Task: estimate the r²SCAN+rVV10 result for Cl2/a-Al2O3 with 7.2 surface OH groups per nm² (molecularly adsorbed at 0.90 per nm²) (remark: one small patch, and a learned potential made the glass; the surface is metastable, as it has a lower form).
Answer: net QTAIM charge of the adsorbate -0.14 e and shift in the local vacuum level above the surface upon adsorption 0.15 eV

Q: What does rev-vdW-DF2 give for IrO(chd) adsorbed on Ir(211) (chd: 1,3-cyclohexadiene)?
A: The net atoms-in-molecules (AIM) charge of the adsorbate is -0.38 e, the Δφ on adsorption at 1.09 nm² per adsorbate is -0.82 eV and the highest harmonic vibrational frequency of the adsorbate is 3056 cm-1.

Task: estimate the rev-vdW-DF2 result for CHCNH on Rh(111).
Answer: net atoms-in-molecules (AIM) charge of the adsorbate -0.44 e, Δφ on adsorption at 1.01 nm² per adsorbate -0.49 eV and highest harmonic vibrational frequency of the adsorbate 3330 cm-1

Q: What does rev-vdW-DF2 give for Ru(CH3C(CH)CHC(CH2)CH3)(EtCp) adsorbed on Ru(10-15)?
A: The net atoms-in-molecules (AIM) charge of the adsorbate is -0.83 e, the Δφ on adsorption at 1.69 nm² per adsorbate is -0.88 eV and the highest harmonic vibrational frequency of the adsorbate is 3093 cm-1.

Task: estimate the r²SCAN+rVV10 result for Ru(EtCp)2 adsorbed on α-cristobalite SiO2(101) with 2.4 OSiMe3 and 2.4 OH per nm² (coverage 0.61 per nm², intact) (remark: one of several forms of this termination).
Answer: net QTAIM charge of the adsorbate 0.01 e and shift in the local vacuum level above the surface upon adsorption 0.02 eV

Q: What does r²SCAN+rVV10 give for W(CO)6 on an initially clean (110) surface of RuAl (molecularly adsorbed at 1.00 per nm²) (remark: at best metastable, as a reacted form is lower in r2SCAN+rVV10)?
A: The net QTAIM charge of the adsorbate is -2.33 e and the adsorbate-induced work function change is 0.53 eV.

Task: estimate the rev-vdW-DF2 result for atomic Br adsorbed on Mo(110) precovered with 6.2 I per nm² (1.12 nm² cell).
Answer: net atoms-in-molecules (AIM) charge of the adsorbate -0.50 e, change in work function due to adsorption -0.01 eV and highest harmonic vibrational frequency of the adsorbate 160 cm-1

Task: estimate the r²SCAN+rVV10 result for SiF4 adsorbed on Si(100)-(2×1), with one NH2 and one H on each dimer, and every NH2 on the same side of the row (coverage 0.85 per nm², intact).
Answer: net QTAIM charge of the adsorbate -0.12 e and shift in the local vacuum level above the surface upon adsorption 0.58 eV

Task: estimate the rev-vdW-DF2 result for CCCHCHCHCHCHO on Cu(111).
Answer: net atoms-in-molecules (AIM) charge of the adsorbate -1.25 e, Δφ on adsorption at 0.9 nm² per adsorbate -0.62 eV and highest harmonic vibrational frequency of the adsorbate 3082 cm-1

Q: What does rev-vdW-DF2 give for AlBrCl adsorbate on Al3Ti(110), Al-terminated?
A: The net atoms-in-molecules (AIM) charge of the adsorbate is -0.73 e, the Δφ on adsorption at 1.4 nm² per adsorbate is 0.24 eV and the highest harmonic vibrational frequency of the adsorbate is 393 cm-1.

Q: What does r²SCAN+rVV10 give for acetic acid adsorbed on Si0.5Ge0.5(100)-(2×1), with one Cl on each dimer atom (molecularly adsorbed at 0.82 per nm²) (remark: one random arrangement of the alloy)?
A: The net QTAIM charge of the adsorbate is -0.01 e and the shift in the local vacuum level above the surface upon adsorption is -0.52 eV.

Q: What does rev-vdW-DF2 give for Mo(HF)(NH)F on Mo/N-terminated β-Mo2N(001) (remark: some starts fell apart, so it may be short-lived)?
A: The net atoms-in-molecules (AIM) charge of the adsorbate is -0.63 e, the Δφ on adsorption at 1.08 nm² per adsorbate is -0.32 eV and the highest harmonic vibrational frequency of the adsorbate is 3536 cm-1.